Computed values

α-cristobalite SiO2(101) with 4.9 single silanols per nm², reaction O-SiH(NMe2)2* + NH3 → O-Si(NH2)(NMe2)2* + H2 (co-reactant's ligand exchange; following O-H* + SiH(NMe2)3 → O-SiH(NMe2)2* + HNMe2; the grafted Si is bonded to one O of the surface), 1.63 nm² cell by transition-state theory on r2SCAN+rVV10 (remark: this method missed its lab check on barriers; a higher saddle may lie on the way) → log10 of the rate of crossing the barrier in s⁻¹ (from the gas at 1 Torr, per free site, 100 °C) -10.6, log10 of the rate of crossing the barrier in s⁻¹ (from the gas at 1 Torr, per free site, 200 °C) -8.1, log10 of the rate of crossing the barrier in s⁻¹ (from the gas at 1 Torr, per free site, 300 °C) -6.4, log10 of the rate of crossing the barrier in s⁻¹ (from the gas at 1 Torr, per free site, 400 °C) -5.3, log10 of the rate constant of crossing the barrier in s⁻¹ (from the adsorbed state, 100 °C) -8.5, log10 of the rate constant of crossing the barrier in s⁻¹ (from the adsorbed state, 200 °C) -4.4
amorphous In-Zn-O with In:Zn = 2:1, O atom (bonded to 3 In and 1 Zn at 1.90 to 2.25 Å), defect-free, quenched sample 6 by r2SCAN with semicore states (remark: such values missed their lab check; a learned potential made the glass) → quadrupole coupling C_Q of ¹⁷O 1.68 MHz
a-InGaZnO (In:Ga:Zn = 4:1:1), O atom (neighbours Ga at 1.83 Å (which has 4 O), In at 2.08 Å (6 O), In at 2.12 Å (5 O); 2.74 Å from the defect) at interstitial H (charge -1; as H on metal; nearest metals Zn at 1.6 Å, In at 2.4 Å, Ga at 2.9 Å, In at 3.0 Å and In at 3.0 Å) by r2SCAN ΔSCF (remark: not checked against measurements; a learned potential made the glass; usually not the lowest form at this charge; without the cell's charged background, about 0.2 eV higher per unit of positive charge) → core-level O 1s binding-energy shift (relative to its element's mean in the defect-free film) -0.14 eV
amorphous In-Ga oxide (In:Ga = 1:2), O atom (bonded to 3 Ga; 3.90 Å from the defect) at an O vacancy holding one H (charge -1; as H on metal; the missing O was bonded to 3 Ga; nearest metals Ga at 1.6 Å, Ga at 2.1 Å, Ga at 2.9 Å, In at 3.1 Å and In at 3.4 Å) by HSE06 on r2SCAN geometries (remark: such values missed their lab check; a learned potential made the glass; metals trap two of the electrons, and in HSE06 such forms are almost never as stable as charge +1; includes a lasting rearrangement of the glass) → quadrupole coupling C_Q of ¹⁷O 5.66 MHz
Ge dangling bond with mixed back-bonding (two Si, one Ge) near SiO2-covered relaxed Si0.5Ge0.5(001), 1.4 Å into the Si0.5Ge0.5 from interface 1, total charge +1, reaction: Ge-H + H in a bond of the channel → bare Ge + H2 by r2SCAN + transition-state theory with a kT/h prefactor (remark: one path at one site in one model; the same calculation in HSE06 missed its lab check) → log10 of the zero-point-corrected forward rate per second (at 125 °C) 4.6, log10 of the zero-point-corrected forward rate per second (at 400 °C) 8.3, log10 of the zero-point-corrected reverse rate per second (at 125 °C) 2.9, log10 of the zero-point-corrected reverse rate per second (at 400 °C) 7.2
NH3* dissociation to NH2* and H* on the Ir(111) surface at a Cp precoverage of 1.9 nm⁻², 1.61 nm² cell by harmonic transition-state theory on RPBE//rev-vdW-DF2 (remark: the layer has a lower arrangement that the search missed; any barrier to entering the layer is left out) → log10 of the reaction probability per collision from the gas (300 °C, if the layer doesn't block it) -10.0
monoclinic zirconia [P21/c], (Ge(Zr) + Ga(Zr)) complex, charge -1 by r2SCAN (remark: such values missed their lab check) → initial-state O 1s binding-energy shift from the perfect crystal (one atom 1.2 Å from the defect's centre) -0.18 eV, initial-state O 1s binding-energy shift from the perfect crystal (one atom 2.1 Å from the defect's centre, the lower in value of 2 sorts there) -0.22 eV, initial-state O 1s binding-energy shift from the perfect crystal (one atom 2.1 Å from the defect's centre, the higher in value of 2 sorts there) 0.06 eV, initial-state O 1s binding-energy shift from the perfect crystal (one atom 2.4 Å from the defect's centre) -0.31 eV, initial-state O 1s binding-energy shift from the perfect crystal (one atom 2.7 Å from the defect's centre) -0.25 eV, initial-state O 1s binding-energy shift from the perfect crystal (mean over 2 atoms 2.9 Å from the defect's centre) -0.25 eV
α-iron, Ni(Fe) by RPBE → local moment on the solute 1.0 μB, change in the total moment from the defect 1.6 μB